r2SCAN+rVV10 run on antipolar orthorhombic (Pbca) Hf0.5Zr0.5O2 with Ba on 6.25% of the cation sites and Ta on 12.5% of the cation sites, stress-free, one quasi-random Hf13Zr13Ta4Ba2O64 cell (remark: not checked against measurements) finished: shortest edge of the pseudocubic cell = 5.043 Å, middle edge of the pseudocubic cell = 5.098 Å, longest edge of the pseudocubic cell = 5.272 Å
r²SCAN run on non-polar orthorhombic (Pbcn) HfO2 with Mg on 3.12% of the cation sites and Ta on 6.25% of the cation sites, stress-free, one quasi-random Hf29Ta2MgO64 cell (remark: not checked against measurements) finished: shortest edge of the pseudocubic cell = 4.889 Å, middle edge of the pseudocubic cell = 5.210 Å, longest edge of the pseudocubic cell = 5.732 Å
r²SCAN run on polar orthorhombic (Pca21) ZrO2 with Al on 12.5% of the cation sites and compensating vacancies on 3.12% of the O sites, clamped to the polar phase's (111) plane at 0% biaxial strain, in its own lowest orientation, one quasi-random Zr28Al4O62 cell (remark: not checked against measurements; the best-oriented polar phase is strongly distorted) finished: shortest edge of the pseudocubic cell = 5.012 Å, middle edge of the pseudocubic cell = 5.096 Å, longest edge of the pseudocubic cell = 5.271 Å
r²SCAN run on vacancy-compensated La-doped Pca2₁ Hf0.5Zr0.5O2, La on 12.5% of cation sites and vacancies on 3.12% of O sites, in-plane lattice fixed to the polar phase's (001) plane at 0% biaxial strain, most stable orientation of this phase, one Hf14Zr14La4O62 special quasirandom structure (remark: not checked against measurements) finished: shortest edge of the pseudocubic cell = 5.125 Å, middle edge of the pseudocubic cell = 5.173 Å, longest edge of the pseudocubic cell = 5.308 Å
r2SCAN+rVV10 run on monoclinic Hf0.5Zr0.5O2 (P21/c) alloyed with Sc and V at 9.38% and 9.38% of the metal sites, respectively, σ = 0, single SQS configuration, Hf13Zr13Sc3V3O64 (remark: not checked against measurements) finished: shortest edge of the pseudocubic cell = 5.086 Å, middle edge of the pseudocubic cell = 5.130 Å, longest edge of the pseudocubic cell = 5.321 Å
r2SCAN+rVV10 run on non-polar orthorhombic (Pbcn) HfO2 with Ba on 3.12% of the cation sites and Nb on 6.25% of the cation sites, stress-free, one quasi-random Hf29Nb2BaO64 cell (remark: not checked against measurements) finished: shortest edge of the pseudocubic cell = 4.921 Å, middle edge of the pseudocubic cell = 5.204 Å, longest edge of the pseudocubic cell = 5.704 Å
r2SCAN+rVV10 run on antipolar Pbca-HfO2 with 6.25% of the host cations replaced by cerium, in-plane lattice fixed to the polar phase's (001) plane at +1% biaxial strain, most stable orientation of this phase, one Hf30Ce2O64 special quasirandom structure (remark: not checked against measurements) finished: shortest edge of the pseudocubic cell = 4.986 Å, middle edge of the pseudocubic cell = 5.097 Å, longest edge of the pseudocubic cell = 5.304 Å
LDA run on Al/Ta co-substituted Pca2₁ Hf0.5Zr0.5O2 (Al on 6.25% of cation sites, Ta on 6.25% of cation sites), in-plane lattice fixed to the polar phase's (001) plane at -2% biaxial strain, most stable orientation of this phase, one Hf14Zr14Al2Ta2O64 special quasirandom structure (remark: not checked against measurements) finished: shortest edge of the pseudocubic cell = 4.859 Å, middle edge of the pseudocubic cell = 5.089 Å, longest edge of the pseudocubic cell = 5.205 Å
LDA run on vacancy-compensated Sr-doped Pca2₁ Hf0.5Zr0.5O2, Sr on 3.12% of cation sites and vacancies on 1.56% of O sites, in-plane lattice fixed to the polar phase's (001) plane at +3% biaxial strain, most stable orientation of this phase, one Zr16Hf15SrO63 special quasirandom structure (remark: not checked against measurements) finished: shortest edge of the pseudocubic cell = 4.904 Å, middle edge of the pseudocubic cell = 5.153 Å, longest edge of the pseudocubic cell = 5.364 Å
r²SCAN run on polar orthorhombic (Pca21) Hf0.5Zr0.5O2 with Sc on 12.5% of the cation sites and compensating vacancies on 3.12% of the O sites, clamped to the polar phase's (001) plane at 0% biaxial strain, in its own lowest orientation, one quasi-random Hf14Zr14Sc4O62 cell (remark: not checked against measurements) finished: shortest edge of the pseudocubic cell = 5.054 Å, middle edge of the pseudocubic cell = 5.096 Å, longest edge of the pseudocubic cell = 5.235 Å
GGA-PBEsol run on holmium-doped HfO2, antipolar orthorhombic phase (Pbca), 12.5% of cation sites doped, 3.12% of oxygen sites vacant as compensation, σ = 0, single SQS configuration, Hf28Ho4O62 (remark: not checked against measurements) finished: shortest edge of the pseudocubic cell = 5.039 Å, middle edge of the pseudocubic cell = 5.105 Å, longest edge of the pseudocubic cell = 5.240 Å
r²SCAN run on gadolinium-doped HfO2, antipolar orthorhombic phase (Pbca), 6.25% of cation sites doped, 1.56% of oxygen sites vacant as compensation, in-plane lattice fixed to the polar phase's (111) plane at +3% biaxial strain, most stable orientation of this phase, one Hf30Gd2O63 special quasirandom structure (remark: not checked against measurements) finished: shortest edge of the pseudocubic cell = 5.131 Å, middle edge of the pseudocubic cell = 5.146 Å, longest edge of the pseudocubic cell = 5.300 Å